Computed values

monoclinic Au2TiTe3 in C2/m, monoclinic / r²SCAN+rVV10 / electrons per atom (filled shells, Au 5d): 9.7 / band centre from the valence band top (filled shells, Au 5d): -4.74 eV / electrons per atom (filled shells, Ti 3d): 2.8 / band centre from the valence band top (filled shells, Ti 3d): -2.24 eV / electrons per atom (filled shells, Te 5s): 1.9 / band centre from the valence band top (filled shells, Te 5s): -11.79 eV
rhombohedral KYNb6F18 in R3, rhombohedral / DFT (r2SCAN) / electrons per atom (filled shells, K 3p): 6.0 / band centre from the valence band top (filled shells, K 3p): -14.12 eV / electrons per atom (filled shells, Y 4d): 0.9 / band centre from the valence band top (filled shells, Y 4d): -6.74 eV / electrons per atom (filled shells, Nb 4d): 3.2 / band centre from the valence band top (filled shells, Nb 4d): -3.37 eV
cubic CuV2S4 in Fd-3m, cubic / DFT (r2SCAN) / electrons per atom (filled shells, Cu 3d): 9.6 / band centre from the Fermi level (filled shells, Cu 3d): -2.50 eV / electrons per atom (filled shells, V 3d): 3.6 / band centre from the Fermi level (filled shells, V 3d): -2.44 eV / electrons per atom (filled shells, S 3p): 4.7 / band centre from the Fermi level (filled shells, S 3p): -3.78 eV
monoclinic Ti2V2C3 in C2/m, monoclinic / DFT (r2SCAN) / electrons per atom (filled shells, Ti 3d): 2.8 / band centre from the Fermi level (filled shells, Ti 3d): -2.90 eV / electrons per atom (filled shells, V 3d): 3.8 / band centre from the Fermi level (filled shells, V 3d): -2.79 eV / electrons per atom (filled shells, C 2p): 3.3 / band centre from the Fermi level (filled shells, C 2p): -4.01 eV
tetragonal Y2Ni4AuGe3 in P-4m2, tetragonal / DFT (r2SCAN) / electrons per atom (filled shells, Y 4d): 2.1 / band centre from the Fermi level (filled shells, Y 4d): -2.74 eV / electrons per atom (filled shells, Ni 3d): 8.9 / band centre from the Fermi level (filled shells, Ni 3d): -1.95 eV / electrons per atom (filled shells, Au 5d): 9.6 / band centre from the Fermi level (filled shells, Au 5d): -5.32 eV
Ca2ZrTiSi2O10 in P-1 / DFT (r2SCAN) / electrons per atom (filled shells, O 2p): 5.1 / band centre from the valence band top (filled shells, O 2p): -2.13 eV
orthorhombic ScHf7 in Immm, orthorhombic / DFT (r2SCAN) / electrons per atom (filled shells, Sc 3d): 1.7 / band centre from the Fermi level (filled shells, Sc 3d): -1.15 eV / electrons per atom (filled shells, Hf 5d): 3.1 / band centre from the Fermi level (filled shells, Hf 5d): -1.63 eV
tetragonal La2AuGaAl6 in P4mm, tetragonal / DFT (r2SCAN) / electrons per atom (filled shells, Ga 4s): 1.0 / band centre from the Fermi level (filled shells, Ga 4s): -7.43 eV / electrons per atom (filled shells, Ga 4p): 2.3 / band centre from the Fermi level (filled shells, Ga 4p): -3.38 eV / electrons per atom (filled shells, Al 3p): 2.1 / band centre from the Fermi level (filled shells, Al 3p): -3.48 eV
rhombohedral TlAmS2 in R-3m, rhombohedral / r²SCAN+rVV10 / electrons per atom (filled shells, S 3p): 4.5 / band centre from the Fermi level (filled shells, S 3p): -2.71 eV
Nb2VGe2 in P4/mbm / DFT (r2SCAN) / electrons per atom (filled shells, Ge 4p): 2.9 / band centre from the Fermi level (filled shells, Ge 4p): -4.17 eV
tetragonal Ho5Co2Bi in I4/mcm, tetragonal / DFT (r2SCAN) / electrons per atom (filled shells, Ho 5d): 2.1 / band centre from the Fermi level (filled shells, Ho 5d): -1.73 eV / electrons per atom (filled shells, Co 3d): 7.9 / band centre from the Fermi level (filled shells, Co 3d): -1.69 eV / electrons per atom (filled shells, Bi 6s): 1.6 / band centre from the Fermi level (filled shells, Bi 6s): -11.41 eV
monoclinic Zr2AuGa3 in Cm, monoclinic / DFT (r2SCAN) / electrons per atom (filled shells, Ga 4p): 2.4 / band centre from the Fermi level (filled shells, Ga 4p): -3.45 eV
La7Pt5Ag in Cmcm / DFT (r2SCAN) / electrons per atom (filled shells, La 5d): 2.0 / band centre from the Fermi level (filled shells, La 5d): -2.55 eV / electrons per atom (filled shells, La 4f): 0.2 / band centre from the Fermi level (filled shells, La 4f): -2.57 eV / electrons per atom (filled shells, Pt 5d): 8.9 / band centre from the Fermi level (filled shells, Pt 5d): -3.68 eV
monoclinic PaH3F9 in Cc, monoclinic / r²SCAN+rVV10 / electrons per atom (filled shells, Pa 6d): 1.2 / band centre from the valence band top (filled shells, Pa 6d): -2.62 eV / electrons per atom (filled shells, Pa 5f): 1.3 / band centre from the valence band top (filled shells, Pa 5f): -1.59 eV / electrons per atom (filled shells, H 1s): 0.3 / band centre from the valence band top (filled shells, H 1s): -5.70 eV
LaMgCuGe2 in I-4m2 / DFT (r2SCAN) / electrons per atom (filled shells, La 5d): 2.2 / band centre from the Fermi level (filled shells, La 5d): -2.80 eV / electrons per atom (filled shells, La 4f): 0.2 / band centre from the Fermi level (filled shells, La 4f): -1.77 eV / electrons per atom (filled shells, Cu 3d): 9.7 / band centre from the Fermi level (filled shells, Cu 3d): -3.41 eV
orthorhombic Rb2Zn5As4 in Cmcm, orthorhombic / DFT (r2SCAN) / electrons per atom (filled shells, As 4p): 4.7 / band centre from the valence band top (filled shells, As 4p): -2.54 eV